Calculated properties

crystal  symmetry  functional  frequency of the strongest IR mode [cm^-1]  absolute infrared intensity of the most intense band [km/mol]  sum of infrared (IR) band intensities [km/mol]  wavenumber of the highest-lying longitudinal polar phonon [cm^-1]
orthorhombic MgB₂C₂  Cmce, no. 64  r2SCAN meta-GGA  1186  2193  5769  1302